Compound  Space group  System  Functional  Result
KHClI  Pm  -  PBEsol  lowest ω<sub>opt</sub>(Γ) (< 0 if imaginary) 45.46 1/cm; average high-frequency dielectric constant 2.589; directionally averaged long-wavelength refractive index 1.609
AgCd2InSe4  I-42m  -  PBEsol  lowest ω<sub>opt</sub>(Γ) (< 0 if imaginary) 33.80 1/cm
magnesium cadmium zinc selenide Mg<sub>4</sub>CdZnSe<sub>6</sub>  P2/m  -  PET-MAD-S 1.6 (machine-learned potential)  lowest ω<sub>opt</sub>(Γ) (< 0 if imaginary) 42.38 1/cm
intermetallic V<sub>2</sub>Cr<sub>3</sub>  I4/mmm  +1% (110) biaxial strain  MACE-MPA-0 (machine-learned potential)  lowest ω<sub>opt</sub>(Γ) (< 0 if imaginary) 133.4 1/cm
Lu<sub>2</sub>Si<sub>2</sub>O<sub>7</sub>  P2<sub>1</sub>/c  -  SevenNet-0 (machine-learned potential)  lowest ω<sub>opt</sub>(Γ) (< 0 if imaginary) 56.60 1/cm
ordered LiIn<sub>0.5</sub>Ga<sub>0.5</sub>Se<sub>2</sub>  I-42m  -  r2SCAN  lowest ω<sub>opt</sub>(Γ) (< 0 if imaginary) 69.55 1/cm
rubidium rhodium telluride RbRhTe<sub>2</sub>  P-3m1  -  PET-MAD-S 1.6 (machine-learned potential)  lowest ω<sub>opt</sub>(Γ) (< 0 if imaginary) 69.74 1/cm; isotropic average of the lattice thermal conductivity tensor at 300 K 4.066 W/mK; lattice thermal conductivity perpendicular to the c axis at 300 K 5.176 W/mK; c-axis lattice thermal conductivity at 300 K 1.846 W/mK; directionally averaged lattice thermal conductivity at 300 K without isotope scattering 4.125 W/mK
barium magnesium thallium chloride BaMgTl<sub>2</sub>Cl<sub>6</sub>  R-3  -  r2SCAN  lowest ω<sub>opt</sub>(Γ) (< 0 if imaginary) 38.28 1/cm; average high-frequency dielectric constant 3.118; directionally averaged long-wavelength refractive index 1.766; birefringence Δn (n<sub>e</sub> − n<sub>o</sub>) -0.042